Task: estimate the harmonic transition-state theory on r2SCAN+rVV10//rev-vdW-DF2 result for the surface reaction BBB* → B2* + B* on the Si-terminated PtSi(011) surface (axes b < a < c) (remark: the same calculation in rev-vdW-DF2 missed its lab check on barriers; the surface itself rearranges; a lower minimum than the products' lies just after the saddle).
Answer: 300 °C reverse rate constant per site at unit coverages, log10(k/s⁻¹) 10.4

Task: estimate the transition-state theory on r2SCAN+rVV10 result for the reaction Ru(tmm)(CO)3 → Ru(CO)3* + tmm* (Ru(tmm)(CO)3 = tricarbonyl(trimethylenemethane)ruthenium) at a full inhibitor layer of butanethiol (bound by BuSH → C4H9S* + ½ H2; 6.1 per nm²) on bare Cu(111) (1.48 nm² cell, gas at 10 Pa) (remark: not checked against measurements; a surface atom is drawn up, over an unknown barrier; from a constrained structure, not a true saddle; its electronic state is in doubt; with estimated vibrations).
Answer: base-10 logarithm of the Arrhenius A factor for reaction from the adsorbed precursor state in s⁻¹ at 250 °C 13.3 and log10 of the surface reaction rate constant relative to the adsorbed state, k in s⁻¹, T = 250 °C -33.9

Task: estimate the r2SCAN result for cubic zinc-blende AlN with 12.5% of the cations substituted by Zn and 4.17% by Mo (stress-free, Al40Zn6Mo2N48 SQS supercell, one configuration) (remark: the same calculation in HSE06 missed its lab check).
Answer: computed band gap E_g (counting any defect levels) 0.53 eV

Task: estimate the harmonic transition-state theory on optB88-vdW//rev-vdW-DF2 result for the dissociation of adsorbed O2 into 2 O adatoms on Ru(0001) at a Cp coverage of 1.3 nm⁻² (lateral cell area: 1.59 nm²) (remark: the same calculation in rev-vdW-DF2 missed its lab check on clean surfaces' barriers).
Answer: 300 °C reverse rate constant per site at unit coverages, log10(k/s⁻¹) -18.5

Q: What does ωB97M-V/SMD//B3LYP-D4 with 12 explicit outer waters give for the deprotonation of [Mn(NH3)(H2O)5]²⁺ in water to give [Mn(NH3)(OH)(H2O)4]⁺ and H⁺ (remark: this method missed its lab check; the method's mean absolute error on like measurements is 1.6 log units)?
A: The acid ionization constant (pK_a) at 25 °C is 9.6 and the standard reaction free energy ΔG° at 25 °C is 54.9 kJ/mol.

Task: estimate the transition-state theory on ωB97M(2)//PBE0-D3(BJ) result for the gas-phase reaction SbH2(NEt2) → SbH + HNEt2 (remark: not checked against measurements; the products need a change of spin).
Answer: base-10 logarithm of the high-pressure limiting rate constant (in s⁻¹) at 200 °C -4.9, base-10 logarithm of the high-pressure limiting rate constant (in s⁻¹) at 300 °C -1.8 and base-10 logarithm of the high-pressure limiting rate constant (in s⁻¹) at 400 °C 0.5

Task: estimate the optB88-vdW//r2SCAN+rVV10 result for the reaction O-H* + HfCl4 → O-HfCl3* + HCl at a full inhibitor layer of butyltrihydroxysilane (bound by Si(nBu)(OH)3 + H* → SiC4H11O2* + H2O; 2.8 per nm²) on amorphous SiO2 film surface with an areal OH density of 4.1/nm² (slab cell with a surface area of 1.45 nm²) (remark: not checked against measurements; one patch of a glass that a learned potential made; the slab has a lower form).
Answer: transition-state energy relative to the separated reactants -0.40 eV, surface reaction barrier starting from the adsorbed state 1.22 eV, shift of the transition-state energy by the inhibitor, inhibited less uninhibited surface, each at its best site 0.30 eV, energy change of reaction from isolated reactants to adsorbed products -0.54 eV and ΔE_rxn (separated reactants → separated products) -0.27 eV

Task: estimate the r2SCAN result for Mo on Al's site paired with one Al vacancy in Al5Mo in R-3c (remark: not checked against measurements).
Answer: activation volume of migration in the basal plane 1.6 Å^3, Vineyard prefactor of the jump rate, basal-plane hop 22 THz and modulus of the saddle-point imaginary phonon frequency for migration perpendicular to the c axis 3.2 THz

Task: estimate the rev-vdW-DF2 result for NH2CH2CH2N/NiAl(110) with mixed Al/Ni termination (remark: this method missed its lab check).
Answer: formation energy referenced to gas-phase NH3, CH4 and H2 1.20 eV

Task: estimate the harmonic transition-state theory on RPBE//rev-vdW-DF2 result for the dissociation of adsorbed SiHCl2 into adsorbed SiHCl and Cl on the Co/Si-terminated CoSi2(110) surface.
Answer: log10 k_fwd (s⁻¹) at 200 °C 8.6, log10 k_fwd (s⁻¹) at 300 °C 9.3, log10 k_fwd (s⁻¹) at 400 °C 9.9 and 300 °C reverse rate constant per site at unit coverages, log10(k/s⁻¹) 9.9

Q: What does r2SCAN give for Ru diffusion by exchange with a vacancy in molybdenum in Im-3m, No. 229 (substitutional on the Mo site, paired with V_Mo)?
A: The net Bader charge of the Ru atom in the transition state is -0.89 e, the local magnetic moment on Ru in the transition state is 0.0 μB, the transition-state relaxation volume is -8.1 Å^3 and the minimum Ru-Mo distance at the transition state is 2.65 Å.

Task: estimate the RPBE result for Al-site Zn at the [001] symmetric tilt Σ5 (210) boundary in the L1₂ intermetallic Al3Sc (one segregated atom for every 1.12 nm² of boundary) (remark: not checked against measurements).
Answer: E_seg,min (from a substitutional site in bulk Al3Sc, negative if bound) -0.23 eV

Task: estimate the ωB97M-V//ωB97X-D3(BJ) result for the gas-phase dissociation MoMeCl5⁻ → MoMeCl4 + Cl⁻ (remark: not checked against measurements; far from the other functionals).
Answer: dissociation energy (T = 0 K) 1.99 eV

Task: estimate the optB88-vdW//rev-vdW-DF2 result for EtCpH adsorbed on Si-terminated IrSi(011) (axes b < a < c) (EtCpH: 1-ethylcyclopentadiene) (remark: the same calculation in rev-vdW-DF2 missed its lab check).
Answer: adsorbate binding energy (negative = attractive) -1.88 eV and formation energy referenced to gas-phase CH4 and H2 5.21 eV

Task: estimate the HISS result for a carbon divacancy in 4H-carborundum (at the h site of C and the k site of C, spin moment 1 μB in charge state +3 and 0 μB in charge state +2) (remark: the pair isn't bound at some charges; this method missed its lab check).
Answer: charge-state transition level (3+/2+) referenced to the VBM 0.73 eV and charge-state transition level (3+/2+) under the CBM 2.95 eV

Task: estimate the r2SCAN result for Cu in an interstitial position in cubic diindium trioxide (in the lowest-lying minimum on its diffusion path) (remark: a rival form or path lies close; not checked against measurements).
Answer: relaxation volume ΔV_rel of the +2 charge state, Fermi energy at the valence band edge 8.5 Å^3 and relaxation volume in charge state +2 with the Fermi level at the conduction band minimum 19.3 Å^3

Q: What does r2SCAN+rVV10 give for an adsorbed Mo2 cluster on fully passivated Si(100)-(2×1) with one Si–OH and one Si–H bond per dimer and every OH on the same side of the dimer row (lowest-energy configuration found, surface reaction allowed) (remark: this method missed its lab check; an atom lies within the surface; includes the cost of raising sunken adatoms to the surface; it reacts with the surface, and a lower structure may well be missing)?
A: The binding energy per atom relative to isolated adatoms (positive = bound) is 0.50 eV.

Task: estimate the r2SCAN+rVV10 result for one H2 molecule on free-standing graphene with a divacancy (remark: the molecule can also react with the sheet).
Answer: ΔE_ZPE from the free gas to the transition state for permeation 0.322 eV

Q: What does PBEsol ΔSCF on r2SCAN+rVV10 geometries give for a C atom (in C2H6Al; bonded to 3 H and Al) of reacted AlMe2Cl (split into C2H6Al (on Ru) and Cl (on Al and Ru)) on clean (110) surface of RuAl (adsorbed at an areal density of 1.00/nm²) (remark: its lab check passed, but had no case like this; other products may be lower)?
A: The C 1s XPS peak position on a Fermi-referenced binding-energy scale calibrated with one measured line is 283.43 eV.

Q: What does HSE06 give for Al-site Rh in corundum (aluminum(III) oxide) (lowest formation energy configuration for each q) (remark: the supercell may bias an open shell's anisotropy; not checked against measurements)?
A: The change in defect formation energy at -1.5% volumetric strain under hydrostatic deformation, charge state -1, Fermi level at the VBM is 229 meV, the change in defect formation energy at +1.5% volumetric strain under hydrostatic deformation, charge state -1, Fermi level at the VBM is -223 meV, the change in defect formation energy at -2% biaxial strain in the (001) plane for charge state -1, with the Fermi level at the VBM is 401 meV, the change in defect formation energy at +2% biaxial strain in the (001) plane for charge state -1, with the Fermi level at the VBM is -639 meV, the ΔE_form (-1% strain, uniaxial stress ∥ [100], q = -1, E_F at VBM, most stable orientation) is 41 meV and the ΔE_form (+1% strain, uniaxial stress ∥ [100], q = -1, E_F at VBM, most stable orientation) is -141 meV.

Q: What does r2SCAN give for an O atom (bonded to 1 In and 2 Ga; 3.93 Å from the defect) at an O vacancy (charge 0; the missing O was bonded to 1 In, 1 Ga and 1 Zn; nearest metals Ga at 1.5 Å, In at 1.9 Å, Zn at 2.5 Å, Ga at 3.4 Å and Zn at 3.5 Å) in amorphous oxide with a metal composition of In:Ga:Zn = 2:1:1 (remark: not checked against measurements; a learned potential made the glass; with the core hole its sign may differ)?
A: The initial-state oxygen 1s core-electron binding energy minus its mean value in the film without defects is 0.07 eV and the initial-state ΔBE(O 1s) vs. the same atom without the defect is 0.00 eV.

Task: estimate the r2SCAN result for P6_3mc GaN with a substitutional Mg_Ga concentration of 6.1×10²⁰ cm⁻³ (1.39% of Ga sites) (periodically doped with neutral impurities, r2SCAN cell parameters from before doping, excluding SOC) (remark: the same calculation in HSE06 missed its lab check).
Answer: Moss–Burstein shift from rigid-band doping of the pure host to the same hole concentration 0.171 eV, m_opt (pristine host, rigid-band model, equal hole density) 1.48 m_e and unscreened plasma energy of the undoped host in the rigid-band approximation at the same hole concentration 0.755 eV

Q: What does HSE06 (relaxed in HSE06) give for V_O in a-In-Ga-Zn-O (In:Ga:Zn = 4:2:3) (remark: a learned potential made the glass; probably too shallow; leaves out levels buried in the valence band; some of its traps are shallow in r2SCAN, and may ionise in a larger cell)?
A: The standard deviation over sites of the occupied Kohn-Sham defect level, charge 0 is 0.29 eV.

Task: estimate the r2SCAN result for the (210) surface of titanium(III) nitride in Fm-3m, No. 225 (bulk cleaved between layers separated by 0.95 Å, 16.1 Å slab with Ti and N in each outermost layer, after relaxation in the 1×1 cell, Ti lying 1.07 Å inward of the outermost atom) (remark: r2SCAN probably overstates the clean faces' magnetism).
Answer: out-of-plane displacement Δz from the bulk site (positive outward) -0.12 Å, in-plane displacement from the bulk position 0.10 Å, net Bader charge 1.74 e and minimum Ti-N distance 1.972 Å

Task: estimate the r2SCAN-D4//ωB97X-D3(BJ) result for the gas-phase dissociative electron attachment e⁻ + PH(tBu) → PH⁻ + tBu (remark: not checked against measurements).
Answer: thermochemical reaction threshold ΔE(0 K) 1.37 eV

Q: What does CCSD(T)//ωB97X-D3(BJ) give for the gas-phase dissociative ionization e⁻ + Mg(OH)(OiPr) → Mg(OiPr)⁺ (rearranged) + OH + 2 e⁻ (remark: not checked against measurements)?
A: The thermochemical reaction threshold ΔE(0 K) is 11.82 eV.

Q: What does optB88-vdW//rev-vdW-DF2 give for the reaction 5 TaCl5(g) + 25/4 N2H4(g) → Ta5N6(s) + 13/4 N2(g) + 25 HCl(g) (remark: this method missed its lab check, putting depositions too far uphill)?
A: The electronic energy of reaction is 5.18 eV, the Δ_rG at 200 °C, p_i = 1 bar for every gas is -7.91 eV, the Δ_rG at 300 °C, p_i = 1 bar for every gas is -10.02 eV and the Δ_rG at 400 °C, p_i = 1 bar for every gas is -12.16 eV.

Task: estimate the PBEsol result for P42/nmc tetragonal ZrO2, Sr on 3.12% of cation sites, compensating O vacancies on 1.56% of O sites (stress-free, Zr31SrO63 SQS supercell, one configuration) (remark: not checked against measurements).
Answer: shortest cell edge in the pseudocubic setting 5.087 Å, intermediate pseudo-cubic cell parameter 5.088 Å and longest cell edge in the pseudocubic setting 5.180 Å

Q: What does LAK + Boltzmann transport with a constant mean free path give for NiTiAs in Pnma, No. 62 (crystal structure from r2SCAN, cell edges b, a, c in order of increasing length) (remark: the same calculation in r2SCAN missed its lab check)?
A: The effective carrier density derived from the magnitude of the averaged Hall coefficient at 295 K is 3.91 ×10²² cm⁻³ and the 295 K Hall mobility per nm of MFP is 0.754 cm2/V·s.

Q: What does a collision-limit estimate on CCSD(T)//PBE0-D3(BJ) give for the gas-phase reaction WCl5(OiPr) → WCl5 + OiPr (remark: not checked against measurements; spin-orbit coupling is treated only roughly)?
A: The log10(k∞,max/s⁻¹) at 200 °C is -13.1, the log10(k∞,max/s⁻¹) at 300 °C is -7.5 and the log10(k∞,max/s⁻¹) at 400 °C is -3.5.

Q: What does PBEsol give for Ti-alloyed polar Pca2₁ HfO2 with Ti on 6.25% of cation sites ((001) film, -1% biaxial strain, Hf30Ti2O64 SQS cell, homogeneous polarization switching via Pbcm with O crossing the cation planes) (remark: the same calculation in r2SCAN+rVV10 missed its lab check; real films switch at far lower fields)?
A: The homogeneous-switching coercive field from the path's steepest slope, forward is 18.5 MV/cm and the E_c (intrinsic, max. path slope, backward) is 18.5 MV/cm.

Task: estimate the harmonic transition-state theory on optB88-vdW//rev-vdW-DF2 result for formation of cyclo[C(CH2CH3)CH2CH2CH2CH]* and H* from cyclo[C(CH2CH3)CH2CH2CH2CH2]* on the Ir(111) facet (remark: the same calculation in rev-vdW-DF2 missed its lab check on barriers).
Answer: log10 k_fwd (s⁻¹) at 200 °C 9.3, log10 k_fwd (s⁻¹) at 300 °C 9.9, log10 k_fwd (s⁻¹) at 400 °C 10.4 and 300 °C reverse rate constant per site at unit coverages, log10(k/s⁻¹) 5.5